First-principles data

Task: estimate the r²SCAN result for an H atom (neighbours Zn at 1.70 Å (which has 4 O); nearest O at 2.32 and 2.50 Å) with the most spin in its sphere at interstitial H (charge 0; as H on metal; nearest metals Zn at 1.7 Å, Zn at 2.8 Å, Ga at 2.9 Å, In at 3.2 Å and In at 3.3 Å) in a-In–Ga–Zn–O with cation ratio In:Ga:Zn = 2:1:2 (remark: a learned potential made the glass; the structure isn't a minimum in HSE06; this form is never the stable one in HSE06).
Answer: l = 0 component of the spin population in the atom's PAW augmentation sphere 0.255 electrons

Q: What does r²SCAN give for a Ga atom (neighbours O at 1.84, 1.85, 1.86 and 1.95 Å; nearest metal Ga at 2.94 Å; 2.07 Å from the defect) at an O vacancy (charge +1; the missing O was bonded to 4 Ga; nearest metals Ga at 1.7 Å, Ga at 2.1 Å, Ga at 2.2 Å, Ga at 2.3 Å and Ga at 3.3 Å) in a-Ga2O3 (remark: a learned potential made the glass; this form is never the stable one in HSE06)?
A: The l = 0 component of the spin population in the atom's PAW augmentation sphere is 0.007 electrons, the p-projected spin density integrated over the atomic PAW sphere is 0.010 electrons and the d spin density integrated over the atom's PAW sphere is 0.009 electrons.

Task: estimate the LAK on r²SCAN geometries result for an In atom (neighbours O at 2.09, 2.11, 2.14, 2.17 and 2.21 Å; nearest metal Zn at 3.12 Å; 5.17 Å from the defect) at an O vacancy (charge +1; the missing O was bonded to 1 In, 1 Ga and 1 Zn; nearest metals In at 1.9 Å, Zn at 2.1 Å, Ga at 2.3 Å, In at 3.0 Å and In at 3.4 Å) in a-InGaZnO4 (remark: a learned potential made the glass; it may ionize in a larger cell; this form is never the stable one in HSE06).
Answer: l = 0 component of the spin population in the atom's PAW augmentation sphere 0.004 electrons, p-projected spin density integrated over the atomic PAW sphere 0.001 electrons and d spin density integrated over the atom's PAW sphere 0.001 electrons

Task: estimate the LAK on r²SCAN geometries result for an In atom (neighbours O at 2.11, 2.13, 2.14, 2.17 and 2.30 Å; nearest metal In at 3.19 Å; 4.36 Å from the defect) at an O vacancy (charge +1; the missing O was bonded to 2 In and 1 Ga; nearest metals In at 1.7 Å, Ga at 2.0 Å, In at 2.3 Å, In at 3.0 Å and In at 3.4 Å) in a-In–Ga–Zn–O with cation ratio In:Ga:Zn = 3:1:1 (remark: a learned potential made the glass; it may ionize in a larger cell; this form is never the stable one in HSE06).
Answer: l = 0 component of the spin population in the atom's PAW augmentation sphere 0.003 electrons, p-projected spin density integrated over the atomic PAW sphere 0.001 electrons and d spin density integrated over the atom's PAW sphere 0.001 electrons

Q: What does HSE06 on r²SCAN geometries give for an O atom (neighbours Ga at 1.88 Å (which has 4 O), In at 2.12 Å (6 O), In at 2.25 Å (6 O); 1.91 Å from the defect) at an O vacancy (charge +1; the missing O was bonded to 1 In and 2 Ga; nearest metals Ga at 1.7 Å, Ga at 2.0 Å, In at 2.3 Å, In at 3.5 Å and In at 3.5 Å) in amorphous indium gallium oxide with an atomic In:Ga ratio of 1:1 (remark: a learned potential made the glass; this form is never the stable one in HSE06)?
A: The l = 0 component of the spin population in the atom's PAW augmentation sphere is 0.008 electrons and the p-projected spin density integrated over the atomic PAW sphere is 0.076 electrons.

Task: estimate the r²SCAN result for a Ga atom (neighbours O at 1.82, 1.83 and 1.86 Å; nearest metal Ga at 3.03 Å; 1.84 Å from the defect) with the most spin in its sphere at an O vacancy (charge +1; the missing O was bonded to 1 In and 2 Ga; nearest metals Ga at 1.8 Å, In at 1.9 Å, Ga at 2.8 Å, Ga at 3.2 Å and Ga at 3.6 Å) in a-In–Ga–Zn–O with cation ratio In:Ga:Zn = 2:3:1 (remark: a learned potential made the glass; this form is never the stable one in HSE06).
Answer: l = 0 component of the spin population in the atom's PAW augmentation sphere 0.058 electrons, p-projected spin density integrated over the atomic PAW sphere 0.083 electrons and d spin density integrated over the atom's PAW sphere 0.009 electrons

Task: estimate the HSE06 on r²SCAN geometries result for an O atom (neighbours Ga at 1.88 Å (which has 3 O), Ga at 1.91 Å (4 O), Zn at 2.11 Å (4 O); 2.83 Å from the defect) at an O vacancy holding one H (charge 0; as H on metal; the missing O was bonded to 1 Ga and 3 Zn; nearest metals Zn at 2.0 Å, Zn at 2.0 Å, Ga at 2.0 Å, Zn at 2.1 Å and Zn at 3.6 Å) in amorphous gallium zinc oxide with an atomic Ga:Zn ratio of 1:1 (remark: a learned potential made the glass; this form is never the stable one in HSE06).
Answer: l = 0 component of the spin population in the atom's PAW augmentation sphere 0.012 electrons and p-projected spin density integrated over the atomic PAW sphere 0.085 electrons

Q: What does r²SCAN give for an O atom (neighbours Ga at 1.83 Å (which has 5 O), Ga at 1.83 Å (3 O), Zn at 1.97 Å (3 O); 2.46 Å from the defect) at an O vacancy holding two H (charge +1; as two H on metals; the missing O was bonded to 2 Ga and 1 Zn; nearest metals Zn at 1.8 Å, Ga at 1.9 Å, Ga at 2.2 Å, Ga at 3.0 Å and Ga at 3.3 Å) in amorphous Ga-Zn oxide (Ga:Zn = 2:1) (remark: a learned potential made the glass; the structure isn't a minimum in HSE06; this form is never the stable one in HSE06)?
A: The l = 0 component of the spin population in the atom's PAW augmentation sphere is 0.003 electrons and the p-projected spin density integrated over the atomic PAW sphere is 0.043 electrons.

Task: estimate the LAK on r²SCAN geometries result for an In atom (neighbours O at 2.09, 2.12, 2.17, 2.22, 2.24 and 2.32 Å; nearest metal Ga at 3.21 Å; 3.74 Å from the defect) at an O vacancy holding one H (charge 0; as H on metal; the missing O was bonded to 1 In and 2 Ga; nearest metals In at 1.9 Å, Ga at 2.0 Å, Ga at 2.3 Å, Ga at 3.2 Å and Ga at 3.6 Å) in amorphous indium gallium oxide with an atomic In:Ga ratio of 1:5 (remark: a learned potential made the glass; this form is never the stable one in HSE06).
Answer: l = 0 component of the spin population in the atom's PAW augmentation sphere -0.001 electrons, p-projected spin density integrated over the atomic PAW sphere -0.001 electrons and d spin density integrated over the atom's PAW sphere 0.000 electrons

Q: What does LAK on r²SCAN geometries give for an In atom (neighbours O at 2.05, 2.13, 2.20, 2.21 and 2.37 Å; H at 2.20 Å; nearest metal In at 3.09 Å; 2.2 Å from the defect) at interstitial H (charge 0; as H on metal; nearest metals Zn at 1.7 Å, In at 2.2 Å, Zn at 2.6 Å, Ga at 3.0 Å and Ga at 3.2 Å) in a-In–Ga–Zn–O with cation ratio In:Ga:Zn = 5:1:3 (remark: a learned potential made the glass; the structure isn't a minimum in HSE06; this form is never the stable one in HSE06)?
A: The l = 0 component of the spin population in the atom's PAW augmentation sphere is -0.004 electrons, the p-projected spin density integrated over the atomic PAW sphere is 0.002 electrons and the d spin density integrated over the atom's PAW sphere is 0.007 electrons.

Task: estimate the r²SCAN result for a Ga atom (neighbours O at 1.85, 1.86, 1.86 and 1.87 Å; nearest metal Ga at 3.09 Å; 2.93 Å from the defect) at interstitial H (charge 0; as H on metal; nearest metals Zn at 1.7 Å, Zn at 1.8 Å, Ga at 2.9 Å, Ga at 3.0 Å and In at 3.1 Å) in a-In–Ga–Zn–O with cation ratio In:Ga:Zn = 1:4:1 (remark: a learned potential made the glass; the structure isn't a minimum in HSE06; this form is never the stable one in HSE06).
Answer: l = 0 component of the spin population in the atom's PAW augmentation sphere -0.001 electrons, p-projected spin density integrated over the atomic PAW sphere -0.002 electrons and d spin density integrated over the atom's PAW sphere 0.000 electrons

Q: What does r²SCAN give for an O atom (neighbours Ga at 1.81 Å (which has 3 O), Ga at 1.86 Å (4 O), Zn at 2.03 Å (3 O); 2.88 Å from the defect) at an O vacancy (charge +1; the missing O was bonded to 3 Ga; nearest metals Ga at 1.6 Å, Ga at 1.7 Å, Ga at 2.6 Å, Ga at 3.3 Å and Ga at 3.4 Å) in amorphous gallium zinc oxide with an atomic Ga:Zn ratio of 5:1 (remark: a learned potential made the glass; the structure isn't a minimum in HSE06; this form is never the stable one in HSE06)?
A: The l = 0 component of the spin population in the atom's PAW augmentation sphere is 0.004 electrons and the p-projected spin density integrated over the atomic PAW sphere is 0.107 electrons.

Task: estimate the LAK on r²SCAN geometries result for a Zn atom (neighbours O at 1.95, 1.98, 1.99 and 2.00 Å; nearest metal Zn at 2.77 Å; 3.06 Å from the defect) at interstitial H (charge 0; as H on metal; nearest metals Zn at 1.7 Å, Zn at 1.7 Å, Zn at 2.5 Å, Zn at 2.9 Å and Zn at 3.0 Å) in amorphous In-Zn oxide (In:Zn = 1:5) (remark: a learned potential made the glass; the structure isn't a minimum in HSE06; this form is never the stable one in HSE06).
Answer: l = 0 component of the spin population in the atom's PAW augmentation sphere -0.002 electrons, p-projected spin density integrated over the atomic PAW sphere -0.002 electrons and d spin density integrated over the atom's PAW sphere 0.005 electrons

Q: What does LAK on r²SCAN geometries give for a Ga atom (neighbours O at 1.79, 1.80 and 1.86 Å; nearest metal Ga at 3.03 Å; 2.61 Å from the defect) at an O vacancy holding one H (charge 0; as H on metal; the missing O was bonded to 1 In and 2 Ga; nearest metals Ga at 1.9 Å, In at 2.1 Å, Ga at 2.6 Å, Zn at 2.7 Å and In at 3.3 Å) in a-In–Ga–Zn–O with cation ratio In:Ga:Zn = 1:2:1 (remark: a learned potential made the glass; this form is never the stable one in HSE06)?
A: The l = 0 component of the spin population in the atom's PAW augmentation sphere is 0.030 electrons, the p-projected spin density integrated over the atomic PAW sphere is 0.052 electrons and the d spin density integrated over the atom's PAW sphere is 0.012 electrons.

Q: What does LAK on r²SCAN geometries give for an In atom (neighbours O at 2.05, 2.05 and 2.13 Å; nearest metal Zn at 3.32 Å; 1.98 Å from the defect) with the most spin in its sphere at an O vacancy (charge +1; the missing O was bonded to 2 In and 2 Zn; nearest metals In at 2.0 Å, Zn at 2.1 Å, In at 2.2 Å, Zn at 2.6 Å and Ga at 3.6 Å) in a-In–Ga–Zn–O with cation ratio In:Ga:Zn = 5:1:6 (remark: a learned potential made the glass; this form is never the stable one in HSE06)?
A: The l = 0 component of the spin population in the atom's PAW augmentation sphere is 0.139 electrons, the p-projected spin density integrated over the atomic PAW sphere is 0.116 electrons and the d spin density integrated over the atom's PAW sphere is -0.007 electrons.

Task: estimate the r²SCAN result for a Ga atom (neighbours O at 1.78, 1.86 and 1.87 Å; nearest metal Ga at 2.88 Å; 1.71 Å from the defect) with the most spin in its sphere at an O vacancy (charge +1; the missing O was bonded to 2 Ga and 1 Zn; nearest metals Ga at 1.7 Å, Ga at 1.7 Å, Zn at 2.2 Å, Zn at 2.7 Å and Zn at 3.6 Å) in amorphous gallium zinc oxide with an atomic Ga:Zn ratio of 1:2 (remark: a learned potential made the glass; this form is never the stable one in HSE06).
Answer: l = 0 component of the spin population in the atom's PAW augmentation sphere 0.044 electrons, p-projected spin density integrated over the atomic PAW sphere 0.080 electrons and d spin density integrated over the atom's PAW sphere 0.013 electrons

Task: estimate the r²SCAN result for a Ga atom (neighbours O at 1.81, 1.84 and 1.90 Å; nearest metal Ga at 2.73 Å; 1.64 Å from the defect) with the most spin in its sphere at an O vacancy (charge +1; the missing O was bonded to 2 Ga and 1 Zn; nearest metals Ga at 1.6 Å, Ga at 1.8 Å, Zn at 2.5 Å, Ga at 3.4 Å and Zn at 3.5 Å) in a-In–Ga–Zn–O with cation ratio In:Ga:Zn = 1:3:6 (remark: a learned potential made the glass; this form is never the stable one in HSE06).
Answer: l = 0 component of the spin population in the atom's PAW augmentation sphere 0.050 electrons, p-projected spin density integrated over the atomic PAW sphere 0.088 electrons and d spin density integrated over the atom's PAW sphere 0.013 electrons

Q: What does LAK on r²SCAN geometries give for an O atom (neighbours Zn at 1.91 Å (which has 5 O), Zn at 1.94 Å (4 O), In at 2.15 Å (4 O); 2.87 Å from the defect) at an O vacancy (charge +1; the missing O was bonded to 3 In; nearest metals In at 1.5 Å, In at 1.9 Å, In at 3.4 Å, Zn at 3.5 Å and In at 3.5 Å) in amorphous In-Zn oxide (In:Zn = 2:1) (remark: a learned potential made the glass; it may ionize in a larger cell; this form is never the stable one in HSE06)?
A: The l = 0 component of the spin population in the atom's PAW augmentation sphere is 0.005 electrons and the p-projected spin density integrated over the atomic PAW sphere is 0.059 electrons.

Task: estimate the HSE06 on r²SCAN geometries result for an H atom (neighbours Ga at 1.83 Å (which has 4 O), In at 2.03 Å (4 O), In at 2.43 Å (5 O); nearest O at 2.47 and 2.56 Å) at an O vacancy holding one H (charge 0; as H on metal; the missing O was bonded to 2 In and 1 Ga; nearest metals Ga at 1.9 Å, In at 2.2 Å, In at 2.3 Å, In at 3.4 Å and In at 3.5 Å) in amorphous indium gallium oxide with an atomic In:Ga ratio of 2:1 (remark: a learned potential made the glass; this form is never the stable one in HSE06).
Answer: l = 0 component of the spin population in the atom's PAW augmentation sphere 0.005 electrons

Task: estimate the r²SCAN result for an O atom (neighbours Ga at 1.80 Å (which has 4 O), In at 2.12 Å (6 O), In at 2.16 Å (5 O); 5.28 Å from the defect) at an O vacancy holding one H (charge 0; as H on metal; the missing O was bonded to 2 In and 2 Ga; nearest metals Ga at 2.0 Å, In at 2.3 Å, Ga at 2.4 Å, In at 2.4 Å and Ga at 3.4 Å) in amorphous indium gallium oxide with an atomic In:Ga ratio of 3:1 (remark: a learned potential made the glass; it may ionize in a larger cell; this form is never the stable one in HSE06).
Answer: l = 0 component of the spin population in the atom's PAW augmentation sphere 0.006 electrons and p-projected spin density integrated over the atomic PAW sphere 0.051 electrons

Task: estimate the LAK on r²SCAN geometries result for an O atom (neighbours In at 2.05 Å (which has 5 O), In at 2.15 Å (5 O), In at 2.16 Å (6 O); 3.01 Å from the defect) at an O vacancy (charge +1; the missing O was bonded to 2 In and 1 Ga; nearest metals In at 1.8 Å, In at 2.1 Å, Ga at 2.3 Å, In at 3.0 Å and Ga at 3.4 Å) in amorphous In-Ga-Zn oxide (In:Ga:Zn = 3:2:1) (remark: a learned potential made the glass; it may ionize in a larger cell; this form is never the stable one in HSE06).
Answer: l = 0 component of the spin population in the atom's PAW augmentation sphere 0.006 electrons and p-projected spin density integrated over the atomic PAW sphere 0.034 electrons

Q: What does r²SCAN give for an O atom (neighbours Ga at 1.86 Å (which has 4 O), Zn at 1.95 Å (3 O), Zn at 2.00 Å (4 O), Zn at 2.02 Å (4 O); 3.37 Å from the defect) at an O vacancy (charge +1; the missing O was bonded to 4 Zn; nearest metals Zn at 1.8 Å, Zn at 1.9 Å, Zn at 2.4 Å, Zn at 3.0 Å and Zn at 3.1 Å) in amorphous gallium zinc oxide with an atomic Ga:Zn ratio of 1:5 (remark: a learned potential made the glass; this form is never the stable one in HSE06)?
A: The l = 0 component of the spin population in the atom's PAW augmentation sphere is 0.004 electrons and the p-projected spin density integrated over the atomic PAW sphere is 0.036 electrons.

Task: estimate the LAK on r²SCAN geometries result for a Ga atom (neighbours O at 1.82, 1.85, 1.94 and 1.94 Å; nearest metal Zn at 2.94 Å; 7.2 Å from the defect) at an O vacancy (charge +1; the missing O was bonded to 2 Ga and 1 Zn; nearest metals Zn at 2.0 Å, Ga at 2.3 Å, Ga at 2.4 Å, Ga at 3.0 Å and In at 3.4 Å) in a-In–Ga–Zn–O with cation ratio In:Ga:Zn = 1:3:2 (remark: a learned potential made the glass; this form is never the stable one in HSE06).
Answer: l = 0 component of the spin population in the atom's PAW augmentation sphere 0.002 electrons, p-projected spin density integrated over the atomic PAW sphere 0.002 electrons and d spin density integrated over the atom's PAW sphere 0.001 electrons

Task: estimate the HSE06 on r²SCAN geometries result for an In atom (neighbours O at 2.15, 2.17, 2.18, 2.20, 2.22 and 2.25 Å; nearest metal Zn at 2.98 Å; 4.58 Å from the defect) at interstitial H (charge 0; as H on metal; nearest metals Zn at 1.8 Å, Ga at 2.6 Å, Zn at 2.8 Å, In at 2.8 Å and In at 3.1 Å) in amorphous In-Ga-Zn oxide (In:Ga:Zn = 4:2:3) (remark: a learned potential made the glass; the structure isn't a minimum in HSE06; this form is never the stable one in HSE06).
Answer: l = 0 component of the spin population in the atom's PAW augmentation sphere 0.002 electrons, p-projected spin density integrated over the atomic PAW sphere 0.003 electrons and d spin density integrated over the atom's PAW sphere 0.002 electrons